Calculated properties

We ran r²SCAN on an O atom (bonded to 2 In and 1 Ga; 3.53 Å from the defect) at interstitial H (charge +1; as a hydroxyl; nearest metals Ga at 2.3 Å, In at 2.5 Å, Ga at 2.5 Å, Zn at 2.6 Å and Ga at 2.7 Å) in a-InGaZnO4 cooled at a rate of 270 × 10¹² K/s (remark: such values missed their lab check; a learned potential made the glass) and found that its quadrupole coupling C_Q of ¹⁷O is 5.68 MHz and its field-gradient asymmetry η is 0.41.